Calculated properties

We ran rev-vdW-DF2//r2SCAN+rVV10 on the etch step (*O)SiF3 + H(g) → *OH + SiF3(g) (H• breaking the last Si-O back bond, from the O side; once the site has reacted with 2 HF) on a-SiO<sub>2</sub> (4.1 OH/nm²) (initial-state d(Si–F) = 1.56, 1.57, 1.57 Å, d(Si–O) = 1.60 Å, broken bond 1.60 Å, 1.45 nm² surface cell) (remark: not checked against measurements; one patch of a glass that a learned potential made; one site of one small amorphous model; the surface is metastable, as it has a lower form) and found that its E<sub>ads</sub> of the reactant (negative if bound) is -0.08 eV and its net energy change from isolated reactants to isolated products is 0.49 eV.